Calculated properties

layered hexagonal AlN co-doped with 8.33 cat% Mg and 8.33 cat% Hf, held flat, clamped to the wurtzite phase's (0001) plane at -3% biaxial strain, one quasi-random Al40Mg4Hf4N48 cell by DFT-LDA (remark: not checked against measurements) -> unit-cell edge length a 3.060 Å, lattice parameter c 4.599 Å
α-cristobalite SiO2(101) surface with 4.9 single silanol groups per nm², band of the bend of OH bonded to Si (mixed with the Si-O stretch of OH bonded to Si; motion of the slab's own bonds; 5 modes per cell) at the reacting site after the step O-SiMe3* + BCl3 → O-BCl2* + SiMe3Cl (earlier: SiMe3(NMe2) binds at O-H and loses NMe2 as HNMe2), 1.6 nm² cell by r²SCAN+rVV10 (remark: the product may have lower forms) -> contrib. of named motion to band 52 %
ordered Hf0.5Zr0.5O2 (space group Pc, #7), N–La complex (N_{O}–La_{Hf}), an ordered alloy, in its lowest form at each charge by HSE06 hybrid DFT (remark: not checked against measurements) -> lowest eigenvalue of the elastic dipole tensor in charge state +2, with the Fermi level at the VBM (positive for lattice expansion) 16.6 eV, second-largest principal value of the elastic dipole tensor Pij at q = +2 with the Fermi level at the valence band edge (positive sign for expansion) 22.9 eV, P_max(q = +2, EF = E_VBM), largest eigenvalue of the elastic dipole tensor (positive = expansion) 31.0 eV
amorphous In-Zn oxide (In:Zn = 1:3), Zn atom (bonded to 3 O; to 4 O without the defect; 1.55 Å from the defect) at an O vacancy (charge 0; the missing O was bonded to 1 In and 3 Zn; nearest metals Zn at 1.6 Å, Zn at 1.8 Å, Zn at 1.8 Å, In at 2.6 Å and Zn at 3.1 Å) by LAK on r²SCAN geometries (remark: such values missed their lab check; a learned potential made the glass) -> QCC C_Q for Zn-67 13.8 MHz
dangling orbital on arsenic coordinated by two Ga and one Al in the vicinity of the interface that Al2O3 forms with the As-terminated (001) surface of GaAs, 1.0 Å into the GaAs from interface 2, the lower As-terminated (001) face of GaAs against Al2O3, total charge 0, reaction: As-H + HF → As-F + H2 by r²SCAN+rVV10 (remark: one path at one site in one model; an end point may not be fully relaxed; the path dips below its end; not checked against measurements) -> reaction energy -0.07 eV
second transition state in the aqueous cleavage of the Zr-O bond of Zr(OSiH3)2(OH)-OSiH3 (a cluster model of a silicate of Zr) by F⁻, 3 further explicit waters, etchant at 1 mol/L, a path on which the metal first binds the new group; at this point: 2 H transfers by B3LYP-D4/C-PCM -> distance between the central Zr and the leaving O 2.260 Å, modulus of the imaginary frequency ωi 613 cm-1
cubic CdTe, Ge substituting for Cd (Ge_{Cd}) by r²SCAN+rVV10 -> nearest-neighbour Ge–Te distance, charge state +2 2.65 Å, Δr(Ge) from the lattice site, q = +2 0.00 Å
MoSi2 (space group I4/mmm, #139), B at a vacancy trap on the Si sublattice, B next to 5 Si and 5 Mo, including the vacancy's formation, B taken from B2H6 with release of H2, removed Si referred to the pure element by PBEsol on rescaled r²SCAN geometries (remark: not checked against measurements; vacancy energies converge slowly with the cell's size in this crystal) -> solution energy E_sol excluding zero-point energy 1.77 eV, solution energy with zero-point vibrational energy (ZPVE) evaluated at the r2SCAN level 1.40 eV
ZnSe (space group F-43m, #216), decohesion between adjacent (111) planes, cut between atomic planes 2.45 Å apart, with Zn outermost on one side and Se on the other by r2SCAN meta-GGA (remark: not checked against measurements; may depend on the slab's thickness) -> work of cleavage into two relaxed (1×1) surfaces 2.56 J/m^2, unrelaxed work of separation (both surfaces combined) 2.64 J/m^2, unrelaxed work of separation per bond broken 2.29 eV
amorphous In-Ga-Zn oxide (In:Ga:Zn = 2:3:1), O atom (bonded to 1 In and 2 Ga; 2.88 Å from the defect) at an O vacancy (charge +2; the missing O was bonded to 1 In, 1 Ga and 1 Zn; nearest metals Zn at 1.7 Å, Ga at 1.9 Å, In at 2.3 Å, Ga at 3.5 Å and Ga at 3.8 Å) by HSE06 on r²SCAN geometries (remark: such values missed their lab check; a learned potential made the glass) -> ¹⁷O NMR quadrupolar coupling parameter C_Q 5.31 MHz
ZnO (P63mc) with P on 6.25% of the Zn sites (2.6×10²¹ cm⁻³), periodic array of neutral dopants, at the undoped r2SCAN lattice, site symmetry m, no spin-orbit coupling by r2SCAN meta-GGA (remark: the same calculation in HSE06 missed its lab check) -> optical bandgap increase with EF raised rigidly in the undoped host bands to give the same electron count 1.998 eV, Drude effective mass of the dopant-free host with as many conduction electrons, modelled with rigid bands 0.584 m₀, unscreened Drude plasma frequency of the pure host with equivalent rigid-band electron doping 2.50 eV
reactant complex of the gas-phase ligand exchange PtH(CH3)2Cp + AlH3 → PtH2(CH3)Cp + AlH2(CH3), singlet by ωB97X-D3(BJ) -> distance between the Al and C atoms that become bonded in the reaction 3.09 Å, Mayer bond order (MBO) of the Al–C bond created during the reaction 0.04